DFT results

InAl3N2P2 (P3m1) by PBEsol (remark: without LO-TO splitting) => maximum zone-center phonon frequency (no LO-TO splitting) 682 cm-1
Sc<sub>2</sub>RhGeSi(010) surface (C2/m, No. 12), 8.0 Å thick by r2SCAN => surface energy σ 2.01 J/m²
Rb<sub>2</sub>NaMnF<sub>6</sub>, (100)-oriented film, ~12 Å thick by AM05 => net magnetization 0.40 μ_B/atom
Zr2Ge (P-62m), (10-10) surface, 12.8 Å film by PET-OMAD-S (machine-learned potential) => surface energy σ 1.82 J/m²
Ti<sub>2</sub>WAl (Fm-3m, No. 225) by r²SCAN+SOC (remark: doubtful: it includes the strain energy of another functional's geometry) => formation energy per atom -0.27 eV/atom
Cd<sub>3</sub>SeTe<sub>2</sub>(010) surface (Cc, No. 9), 6.7 Å thick by SOGGA (remark: doubtful: it includes the strain energy of another functional's geometry) => surface energy σ 0.32 J/m²
Sb2SSeTe (Cm), free-standing 2D crystal, 1 layer by HSE06+D3 => calculated minimum direct energy gap 1.233 eV
NaAuPbSe<sub>2</sub> (P2/c, No. 13) by SevenNet-l3i5 (machine-learned potential) => shear modulus (VRH average) 7.25 GPa, Young's modulus (Voigt–Reuss–Hill average) 19.03 GPa, VRH Poisson's ratio 0.312, v<sub>L</sub> (polycrystal) 1.982 km/s, shear sound speed (polycrystalline) 1.036 km/s, Debye characteristic temperature from elastic data 112.6 K
ScCl<sub>2</sub>Br (C2/m, No. 12) by optB88-vdW => formation energy per atom -2.54 eV/atom
InGa<sub>2</sub>B<sub>2</sub>As<sub>5</sub> (Cm, No. 8) by HSE06 => calculated HOMO-LUMO gap 0.179 eV
Mg<sub>2</sub>SeTe(11-20) surface (R3m, No. 160), 6.6 Å thick by HSE12 => CBM depth below vacuum 2.93 eV
Au<sub>3</sub>Cu<sub>2</sub> (C2/m, No. 12) by optB88-vdW => calculated energy band gap 0.00 eV
MgSc2Ni (P4/mmm) by r²SCAN+SOC => density of states within about 0.4 eV of the Fermi energy 0.716 states/eV per atom
NiAuCu2Zn4 (R-3m), neutral Zn vacancy (next to 3 Au, 4 Cu, 1 Ni and 6 Zn), 32-atom cell by r²SCAN+rVV10 => density of states within about 0.4 eV of the Fermi energy 0.306 states/eV per atom
In<sub>6</sub>GaN<sub>7</sub> (R-3, No. 148), Ti at the In position, sublattice concentration 1/12 by PBEsol => substitutional energy -2.77 eV
Lu2W3O12 (C2/c) by PBEsol => atomic volume 12.9 Å³/atom
Rb2GeF6 (P-3m1) by PBEsol => shear modulus (VRH average) 12.70 GPa, Young's modulus (Voigt–Reuss–Hill average) 32.92 GPa, elastic stiffness coefficient c<sub>11</sub> 54.69 GPa, elastic stiffness coefficient c<sub>12</sub> 20.56 GPa, elastic stiffness coefficient c<sub>13</sub> 14.34 GPa, elastic stiffness coefficient c<sub>33</sub> 38.84 GPa
La<sub>4</sub>Ge<sub>3</sub> (I-43d, No. 220), Bi at the Ge position, sublattice concentration 1/12 by r2SCAN (remark: doubtful) => density of states within about 0.4 eV of the Fermi energy 0.545 states/eV per atom
PdCuZnAl, (110)-oriented film, ~11 Å thick, outermost Al replaced by Sn by BEEF-vdW => workfunction 4.62 eV
MgLaPd4In2 (R-3m) by r2SCAN => atomic volume 19.6 Å³/atom
RbScTl<sub>2</sub>I<sub>6</sub> (R3, No. 146), neutral missing I atom (site 2 of 2), 30-atom supercell by r2SCAN => greatest distance moved by any host atom 2.748 Å
LaYO<sub>2</sub>Te (I4mm, No. 107) by r2SCAN => atomic volume 20.8 Å³/atom
MnSnSb<sub>2</sub>O<sub>8</sub> (Cmmm, No. 65) by PET-OMat-S (machine-learned potential) (remark: not the ground state) => atomic volume 12.4 Å³/atom
huntite-type LaFe<sub>3</sub>B<sub>4</sub>O<sub>12</sub> by MVS (remark: not the ground state) => maximum local spin moment 4.216 Bohr magnetons